Simulation summary

We ran r2SCAN+rVV10 on CaSbS2Br [C2/m] and found that its enthalpy of formation is -1.3 eV/atom.
When Bi7FeSb24Se48 [Cm] is calculated with r2SCAN+rVV10, the enthalpy of formation is -0.3 eV/atom.
When Ga3NiSr [I4mm] is calculated with r²SCAN, the enthalpy of formation is -0.5 eV/atom.
We ran r²SCAN on TiLaKO4 [P4/nmm] and found that its enthalpy of formation is -3.3 eV/atom.
When NiAsO4 [I41md] is calculated with r2SCANh, the enthalpy of formation is -1.2 eV/atom.
When AuLaCaSi3 [P6/mmm] is calculated with r²SCAN, the enthalpy of formation is -0.8 eV/atom.
When LiCu15Cd8Si8Se24S8 [P1] is calculated with r2SCANh, the enthalpy of formation is -0.6 eV/atom.
We ran r²SCAN on Ga2Ca2O5 [Ima2] and found that its enthalpy of formation is -2.6 eV/atom.